| Crystal | Symmetry | System | Method | Remark | Result |
|---|---|---|---|---|---|
| hexagonal BaGaAl (112̄0) surface | P6̄m2, no. 187 | thickness t = 8.9 Å | HSE06 | - | WF 3.03 eV |
| monoclinic TlCuPSe₃ | P2₁/c, no. 14 | substitutional indium on the thallium site, on 1 of 8 sublattice sites | r²SCAN+rVV10 | - | substitution energy 0.38 eV |
| rhombohedral NiCu₃ (112̄0) surface | R3̄m, no. 166 | thickness t = 3.7 Å | GGA-PBEsol | - | highest spin moment of any atom 0.614 Bohr magnetons |
| orthorhombic plutonium diantimonide (PuSb₂) | Cmce, no. 64 | (110)-oriented surface, thickness t = 8.6 Å | r²SCAN | doubtful: it includes the strain energy of another functional's geometry | γ_surf 0.46 J m-2 |
| rhombohedral Cd₅S₃Te₂ | R3m, no. 160 | substitutional iodine on the sulfur site (site 2 of 3), on 1 of 12 sublattice sites | SevenNet-0 (machine-learned potential) | - | substitution energy 0.12 eV |
| Pd7Au | Fm-3m | Co substituting for Pd (next to 2 Au and 10 Pd), 14.3% Co | HSE06 | - | D(E) averaged from about 0.4 eV below to about 0.4 eV above EF 0.514 states/eV per atom; highest spin moment of any atom 2.625 Bohr magnetons |
| tetragonal MgNbPd₆ | P4/mmm, no. 123 | neutral palladium vacancy (next to 4 Mg and 8 Pd), calculated in a cell of 32 atoms | LDA | - | D(E) averaged from about 0.4 eV below to about 0.4 eV above EF 0.521 states/eV per atom |
| cubic Sc₂Ir | Fd3̄m, no. 227 | substitutional titanium on the scandium site (6-fold site), on 1 of 16 sublattice sites | LDA | doubtful: it includes the strain energy of another functional's geometry | substitution energy -0.16 eV |